Simulation summary

With rev-vdW-DF2, we obtain for an ordered monolayer of the thiol C11H24S (R-SH → RS* + H*, R = undecyl, H* on a surface anion) on uncovered (10-10) surface of hexagonal wurtzite-type ZnO (molecular coverage 3.98 nm⁻², 2 per periodic cell) (remark: not checked against measurements) a SAM formation energy per molecule vs the unfunctionalized surface and gas-phase precursor (negative if exothermic) of -2.67 eV and an energy change per unit area on reaction of the gas with the uncoated surface (negative if energy is released) of -10.6 eV/nm². With optB88-vdW on rev-vdW-DF2 geometries, we obtain for an ordered monolayer of the thiol C10H5F17S (R-SH → RS* + H*, R = 1H,1H,2H,2H-perfluorodecyl, H* on a surface anion) on pristine (10-10) face of GaN (molecular coverage 3.04 nm⁻², 1 per periodic cell) (remark: not checked against measurements) a SAM formation energy per molecule vs the unfunctionalized surface and gas-phase precursor (negative if exothermic) of -3.94 eV. With BEEF-vdW on rev-vdW-DF2 geometries, we obtain for an ordered monolayer of the thiol C11H24S (R-SH → RS* + ½ H2, R = undecyl) on clean Rh(111) single-crystal surface (molecular coverage 5.36 nm⁻², 1 per periodic cell) (remark: not checked against measurements) a SAM formation energy per molecule vs the unfunctionalized surface and gas-phase precursor (negative if exothermic) of -2.22 eV and a bare-substrate work function of 5.36 eV. With r²SCAN+rVV10 on rev-vdW-DF2 geometries, we obtain for an ordered monolayer of the alkyne C12H5F17 (R-C≡CH → RCC* + ½ H2, R = 1H,1H,2H,2H-perfluorodecyl) on clean Al(111) single-crystal surface (molecular coverage 2.9 nm⁻², 1 per periodic cell) (remark: not checked against measurements; a thicker slab binds a little more weakly) a SAM formation energy per molecule vs the unfunctionalized surface and gas-phase precursor (negative if exothermic) of -1.26 eV. With rev-vdW-DF2, we obtain for an ordered monolayer of the thiol C6H5F9S (R-SH → RS* + ½ H2, R = 1H,1H,2H,2H-perfluorohexyl) on clean Ir(111) single-crystal surface (molecular coverage 2.62 nm⁻², 1 per periodic cell) (remark: not checked against measurements; a thicker slab probably binds a little more strongly) a SAM formation energy per molecule vs the unfunctionalized surface and gas-phase precursor (negative if exothermic) of -2.24 eV and an energy change per unit area on reaction of the gas with the uncoated surface (negative if energy is released) of -5.9 eV/nm². With rev-vdW-DF2, we obtain for an ordered monolayer of the phosphonic acid C11H26NO3P (R-PO(OH)2 → RPO3H* + H*, R = 11-aminoundecyl, H* on a surface anion) on pristine anatase TiO₂(101) (molecular coverage 5.17 nm⁻², 2 per periodic cell) (remark: not checked against measurements; protons moved, so the layer isn't quite the equation's product) a SAM formation energy per molecule vs the unfunctionalized surface and gas-phase precursor (negative if exothermic) of -2.84 eV and an energy change per unit area on reaction of the gas with the uncoated surface (negative if energy is released) of -14.7 eV/nm². With rev-vdW-DF2, we obtain for an ordered monolayer of the carboxylic acid C13H26O2 (R-COOH → RCOO* + H*, R = dodecyl, H* on a surface anion) on pristine (10-10) face of AlN (molecular coverage 3.24 nm⁻², 1 per periodic cell) (remark: not checked against measurements) a SAM formation energy per molecule vs the unfunctionalized surface and gas-phase precursor (negative if exothermic) of -5.43 eV and an energy change per unit area on reaction of the gas with the uncoated surface (negative if energy is released) of -17.6 eV/nm². With rev-vdW-DF2, we obtain for an ordered monolayer of the sulfonic acid C6H6O3S (R-SO3H → RSO3* + H*, R = phenyl, H* on a surface anion) on adsorbate-free monoclinic ZrO₂(-111) surface (molecular coverage 2.25 nm⁻², 1 per periodic cell) (remark: not checked against measurements) a SAM formation energy per molecule vs the unfunctionalized surface and gas-phase precursor (negative if exothermic) of -3.30 eV and an energy change per unit area on reaction of the gas with the uncoated surface (negative if energy is released) of -7.4 eV/nm². Calculations on an ordered monolayer of the amine C4H11N (R-NH2 → RNH2*, R = butyl) on bare MgO(100) (3.79 molecules per nm², 1 per cell) with rev-vdW-DF2 (remark: not checked against measurements) yield a SAM formation energy per molecule vs the unfunctionalized surface and gas-phase precursor (negative if exothermic) of -0.81 eV and an energy change per unit area on reaction of the gas with the uncoated surface (negative if energy is released) of -3.1 eV/nm². Calculations on an ordered monolayer of the alcohol C8H18O (R-OH → RO* + ½ H2, R = octyl) on clean Ag(111) single-crystal surface (molecular coverage 4.63 nm⁻², 1 per periodic cell) with optB88-vdW on rev-vdW-DF2 geometries (remark: not checked against measurements) yield a SAM formation energy per molecule vs the unfunctionalized surface and gas-phase precursor (negative if exothermic) of -0.71 eV. With optB88-vdW on rev-vdW-DF2 geometries, we obtain for an ordered monolayer of the carboxylic acid C12H25NO2 (R-COOH → RCOO* + ½ H2, R = 11-aminoundecyl) on clean W(110) single-crystal surface (molecular coverage 3.54 nm⁻², 1 per periodic cell) (remark: not checked against measurements; a carboxylate has bent over, and binds through its carbon too) a SAM formation energy per molecule vs the unfunctionalized surface and gas-phase precursor (negative if exothermic) of -3.61 eV. Calculations on an ordered monolayer of the alcohol C18H38O (R-OH → RO* + ½ H2, R = octadecyl) on bare Pt(111) (4.28 molecules per nm², 2 per cell) with BEEF-vdW on rev-vdW-DF2 geometries (remark: not checked against measurements) yield a SAM formation energy per molecule vs the unfunctionalized surface and gas-phase precursor (negative if exothermic) of -0.54 eV and a bare-substrate work function of 5.92 eV. With rev-vdW-DF2, we obtain for an ordered monolayer of the thiol C6H6S (R-SH → RS* + ½ H2, R = phenyl) on pristine (110) face of RuAl (molecular coverage 3.19 nm⁻², 2 per periodic cell) (remark: not checked against measurements; r2SCAN+rVV10's magnetism here may be an artefact; a ring has leant over, and binds through its carbons) a SAM formation energy per molecule vs the unfunctionalized surface and gas-phase precursor (negative if exothermic) of -2.79 eV and an energy change per unit area on reaction of the gas with the uncoated surface (negative if energy is released) of -8.9 eV/nm². With optB88-vdW on rev-vdW-DF2 geometries, we obtain for an ordered monolayer of the carboxylic acid C12H25NO2 (R-COOH → RCOO* + ½ H2, R = 11-aminoundecyl) on bare Ru(0001) (4.54 molecules per nm², 2 per cell) (remark: not checked against measurements) a SAM formation energy per molecule vs the unfunctionalized surface and gas-phase precursor (negative if exothermic) of -2.74 eV. Calculations on an ordered monolayer of the sulfonic acid C18H38O3S (R-SO3H → RSO3* + ½ H2, R = octadecyl) on clean Ta(110) single-crystal surface (molecular coverage 3.72 nm⁻², 2 per periodic cell) with r²SCAN+rVV10 on rev-vdW-DF2 geometries (remark: not checked against measurements) yield a SAM formation energy per molecule vs the unfunctionalized surface and gas-phase precursor (negative if exothermic) of -4.21 eV and a bare-substrate work function of 5.00 eV. With optB88-vdW on rev-vdW-DF2 geometries, we obtain for an ordered monolayer of C6H6O (R-OH → RO* + ½ H2, R = phenyl) on bare Au(111) (3.43 molecules per nm², 1 per cell) (remark: not checked against measurements; without the herringbone reconstruction) a SAM formation energy per molecule vs the unfunctionalized surface and gas-phase precursor (negative if exothermic) of 0.29 eV. Calculations on an ordered monolayer of the thiol C4H10S (R-SH → RS* + ½ H2, R = butyl) on clean Nb(110) single-crystal surface (molecular coverage 3.72 nm⁻², 2 per periodic cell) with BEEF-vdW on rev-vdW-DF2 geometries (remark: not checked against measurements) yield a SAM formation energy per molecule vs the unfunctionalized surface and gas-phase precursor (negative if exothermic) of -2.69 eV and a bare-substrate work function of 4.68 eV. Calculations on an ordered monolayer of the thiol C6H6S (R-SH → RS* + ½ H2, R = phenyl) on bare θ-TaN(0001), ending in Ta (molecular coverage 4.48 nm⁻², 2 per periodic cell) with r²SCAN+rVV10 on rev-vdW-DF2 geometries (remark: not checked against measurements; the uncoated surface has a lower, rebuilt form; a ring has leant over, and binds through its carbons) yield a SAM formation energy per molecule vs the unfunctionalized surface and gas-phase precursor (negative if exothermic) of -3.66 eV. With BEEF-vdW on rev-vdW-DF2 geometries, we obtain for an ordered monolayer of the amine C4H11N (R-NH2 → RNH2*, R = butyl) on pristine (100) face of TiN (molecular coverage 4.48 nm⁻², 2 per periodic cell) (remark: not checked against measurements) a SAM formation energy per molecule vs the unfunctionalized surface and gas-phase precursor (negative if exothermic) of -0.67 eV and a bare-substrate work function of 3.14 eV. With optB88-vdW on rev-vdW-DF2 geometries, we obtain for an ordered monolayer of the phosphonic acid C6H7O3P (R-PO(OH)2 → RPO3H* + H*, R = phenyl, H* on a surface anion) on bare tetragonal SrTiO3(001), TiO2-ended (molecular coverage 3.3 nm⁻², 1 per periodic cell) (remark: not checked against measurements) a SAM formation energy per molecule vs the unfunctionalized surface and gas-phase precursor (negative if exothermic) of -3.60 eV. Calculations on an ordered monolayer of the phosphonic acid C6H2F5O3P (R-PO(OH)2 → RPO3H* + ½ H2, R = pentafluorophenyl) on bare NiAl(110) (4.33 molecules per nm², 2 per cell) with rev-vdW-DF2 (remark: not checked against measurements) yield a SAM formation energy per molecule vs the unfunctionalized surface and gas-phase precursor (negative if exothermic) of -2.43 eV, an energy change per unit area on reaction of the gas with the uncoated surface (negative if energy is released) of -10.5 eV/nm² and a bare-substrate work function of 4.90 eV. Calculations on an ordered monolayer of the alcohol C4H10O (R-OH → RO* + ½ H2, R = butyl) on clean Cu(100) single-crystal surface (molecular coverage 5.26 nm⁻², 2 per periodic cell) with r²SCAN+rVV10 on rev-vdW-DF2 geometries (remark: not checked against measurements) yield a SAM formation energy per molecule vs the unfunctionalized surface and gas-phase precursor (negative if exothermic) of -0.91 eV and a bare-substrate work function of 4.67 eV.